- HN(CH3)2_ads on nickel (111): detailed balance with unit sticking on rev-vdW-DF2 (remark: this method missed its lab check on binding energies) log10(k_des/s⁻¹) at 200 °C 5.3, log10(k_des/s⁻¹) at 300 °C 7.3, log10(k_des/s⁻¹) at 400 °C 8.6
- CH3NC(CH3)NCO_ads on copper (111): detailed balance with unit sticking on rev-vdW-DF2 (remark: this method missed its lab check on binding energies) log10(k_des/s⁻¹) at 200 °C 5.9, log10(k_des/s⁻¹) at 300 °C 8.0, log10(k_des/s⁻¹) at 400 °C 9.5